Al₈Fe₄Gd (space group I4/mmm, #139), (001) in-plane biaxial strain of -2.4% by r²SCAN -> magnetization M 1.04 μB per atom
B2 YZn (space group Pm-3m) by GGA-PBE (remark: doubtful) -> avg. Fermi velocity vF 2.886 10⁵ m/s
V₂PtCu₂O₇ (space group Imma, #74) by PBE+U -> average volume per atom 15.0 Å^3/atom
Mo₃WS₆Se₂ (space group Cm, #8), ε_biax = +4.5% in the (100) plane, all other strains zero by GFN1-xTB (tight binding) (remark: doubtful: it relaxed to a cell whose proportions differ from the given one's by over 8%) -> hole effective mass (harmonic mean over directions) 0.892 mₑ, strain energy 40.91 meV atom⁻¹, avg. in-plane stress (+ = tension) 7.400 GPa
Al₃SnTiZr₃ (space group Pm, #6) by GGA-PBE (remark: doubtful) -> DOS at the Fermi level 0.601 states/eV per atom
AlInSb2 (space group P-4m2) by PET-OMAD-S (machine-learned potential) -> softest optical mode frequency at q = 0 (negative if unstable) 51.65 cm⁻¹
HfAsI (space group P3m1, #156) by PBE+D3(BJ) -> softest optical mode frequency at q = 0 (negative if unstable) 77.02 cm⁻¹, mean clamped-ion dielectric constant 12.26
H₂NiO₂ (space group P-3m1, #164), external pressure of 1 GPa by r²SCAN+rVV10 -> magnetization M 0.40 μB per atom
hcp Zr by LDA (remark: doubtful: it includes the strain energy of another functional's geometry) -> ΔE vs. BCC -45.00 meV atom⁻¹
ZnCdSeTe (space group Pmm2, #25) by HSE -> theoretical minimum vertical band gap 1.280 eV
Sc5InAlN7 (space group Cm), -1.6% biaxial strain in the (001) plane by PET-OMat-S (machine-learned potential) -> strain energy 8.117 meV atom⁻¹, avg. in-plane stress (+ = tension) -7.307 GPa
Ga4Sb3Bi (space group Pm) by GGA-PBEsol -> length of lattice vector a 7.159 Å, b-axis lattice constant 4.344 Å, length of lattice vector c 7.530 Å, density 6.050 g/cm³, mean NN distance 2.656 Å